1. α-TiCr2, Na-on-Cr substitution, 1 out of 16: HSE energy of substitution 5.05 eV
2. Mg2Ta2Ir3 (R-3m), Pt-on-Ir substitution (11-fold site), 1 out of 12: HSE energy of substitution -0.14 eV
3. Ca2Pd3AuGa4 (C222), Al-on-Ga substitution (site 2 of 3), 1 out of 12: r²SCAN energy of substitution -0.15 eV
4. Sc5Si2Te (Fmmm), P substituting for Te, 1 in 4: r²SCAN energy of substitution -0.25 eV